Simulation summary

| Formula | Space group | Case | Method | Mean atomic volume [A^3/atom] |
|---|---|---|---|---|
| HfZrCuAgSn4 | #6 | (2,2) superlattice | PET-OMat-S (machine-learned potential) | 21.0 |
| ZrMoMgC | #186 | - | GGA-PBEsol | 16.2 |
| Pd2AlGa | #123 | (2,2) superlattice | PET-OMat-S (machine-learned potential) | 14.9 |
| Ba4GeP | #123 | - | GGA-PBEsol | 38.2 |